First-principles data

Crystal & Case & Method & Remark & Result \\
\hline
film of tetragonal HfO$_{2}$ (001) (distorted by relaxation) on cubic TaC (100) & - & r2SCAN+rVV10 & this method missed its lab check & electronic permittivity of the film along the normal 4.61 \\
F-43m GaP(110) on P-4m2 Ga2AsP(100) [zincblende (110)] & - & r2SCAN+rVV10 with dielectric-dependent hybrid r2SCAN band edges & not checked against measurements & valence offset (film less substrate) -0.36 eV; conduction offset (film less substrate) 0.10 eV \\
Sn substituting for Ga or In at the In$_{0.25}$Ga$_{0.75}$N/GaN(0001) interface & incorporated dose: 2.85x10^14 at/cm2 & HSE06 & - & energy relative to the main interface site (in place of Ga, in the interior of GaN) 0.27 eV; energy relative to the main interface site (in place of Ga, in the first atomic layer of GaN) 0.01 eV; energy relative to the main interface site (in place of In, in the second atomic layer of In0.25Ga0.75N) 0.00 eV; energy relative to the main interface site (in place of In, in the interior of In0.25Ga0.75N) 0.01 eV \\
film of tetragonal TiSb$_{2}$ (110) on tetragonal BaTiO$_{3}$ (100) & - & r2SCAN+rVV10 & - & shortest distance across 1.93 Å; interface dipole 0.35 eV \\
YAg on β-Ga2O3(-201) & - & r²SCAN & - & interface energy -5.57 J/m² \\
F-43m CdSe(100) on P4/nmm AcOBr(001) & - & r2SCAN+rVV10 with HSE06 band edges & - & valence offset (film less substrate) 1.60 eV; conduction offset (film less substrate) -2.19 eV \\
B2 YAg (100) contact to tetragonal PrOBr (001) & - & r2SCAN+rVV10 with HSE06 band edges & this method failed a lab check: a barrier's change between two metals on one substrate; 4f levels left out & electron barrier 0.97 eV; hole barrier 4.41 eV \\
vertical MoSi$_{2}$N$_{4}$/WSTe heterostructure of monolayers & - & r2SCAN+rVV10 & - & binding energy 19.56 meV/Å²; spacing 3.574 Å; interface dipole -0.129 eV \\
film of tetragonal MnAl (201) on orthorhombic Ta$_{3}$N$_{5}$ (001) & - & r2SCAN+rVV10 & this method failed a lab check: work of separation & work of separation 2.69 J/m² \\
ZnS0.3125Se0.6875/AlAs0.6875P0.0625Sb0.25 on GaAs(110) & - & HSE06 with spin–orbit coupling & - & hole barrier from the first layer into the second -1.167 eV; calculated first layer's gap 2.379 eV; calculated second layer's gap 1.287 eV \\
rhombohedral RbLuSe$_{2}$ (0001) grown on tetragonal Ba$_{2}$HfS$_{4}$ (001) & - & r2SCAN+rVV10 with HSE06 band edges & - & valence offset (film less substrate) 1.81 eV; conduction offset (film less substrate) 2.84 eV \\
Ag(111) on NiSi(210) (MnP structure) & - & r2SCAN+rVV10 & - & work of separation 2.24 J/m²; work of adhesion (at most twice the metal's surface energy) 2.24 J/m²; contact angle 36 degrees; spacing 1.81 Å \\
amorphous SiO$_{2}$/largely crystalline HfO$_{2}$ with an oxide layer whose cations are 50% Ca and 50% La & - & r2SCAN with HSE06's opening & a learned potential made the glass & calculated slab gap 4.967 eV \\
Cu (111)/fluorite-type SrF$_{2}$ (111) interface & - & r2SCAN+rVV10 & - & spacing 2.42 Å \\
cubic SrZrO$_{3}$ (110) grown on monoclinic Cu$_{2}$SiS$_{3}$ (010) & - & r2SCAN+rVV10 with HSE06 band edges & - & valence offset (film less substrate) -2.51 eV; conduction offset (film less substrate) -0.17 eV \\
monolayer MoS$_{2}$ supported on WSi$_{2}$ (110) & - & r2SCAN+rVV10 with HSE06 band edges & the sheet didn't stay whole; this method failed a lab check: a barrier's change between two contacts, against spectra & electron barrier 0.543 eV; hole barrier 1.535 eV \\
tetragonal ZnSnP$_{2}$ (100) grown on cubic ZnSe (100), fit 2 & - & r2SCAN+rVV10 with HSE06 band edges & not checked against measurements & valence offset (film less substrate) 0.23 eV; conduction offset (film less substrate) -0.40 eV \\
AgNb$_{0.75}$Sb$_{0.25}$O$_{3}$–Ba$_{0.5}$Sr$_{0.5}$TiO$_{3}$ heterointerface on a (001) Ba$_{0.5}$Sr$_{0.5}$TiO$_{3}$ substrate & - & a dielectric-dependent hybrid with spin–orbit coupling & this method failed a lab check: barrier for electrons & electron barrier from the first layer into the second 0.470 eV \\
film of 1T'-MoTe$_{2}$ (001) on cubic BP (110) & - & r2SCAN+rVV10 & - & shortest distance across 3.50 Å; interface dipole -0.47 eV \\
PtSeTe on HfSSe & - & r2SCAN+rVV10 with HSE06 band edges & unreliable, as it has next to no gap; this method failed a lab check: barrier for holes & hole barrier from the lower sheet into the upper -1.243 eV \\
GaN–La$_{0.8}$Mg$_{0.2}$O$_{1.4}$ interface & - & r2SCAN with hybrid band edges & a learned potential made the glass & hole barrier 0.346 eV \\
Rh (001)/monoclinic tungsten trioxide-type WO$_{3}$ (010) interface & - & r2SCAN+rVV10 & - & spacing 1.55 Å \\
Te in place of Si at the interface of TiSi(010) on Si(110) & 1.59×10¹⁴ per cm² & HSE06 & the contact is strongly strained; an idealized interface; the same calculation in r2SCAN failed its lab check & segregation energy (from the interior of Si) -2.83 eV; segregation energy (from the interior of TiSi) -3.06 eV; partition energy (inside TiSi less inside Si) 0.23 eV \\
P21/m HfS3(001) on P-4m2 InGaSb2(112) [zincblende (110)] & - & r2SCAN+rVV10 & - & work of separation 0.23 J/m²; shortest distance across 3.60 Å; interface dipole 0.09 eV \\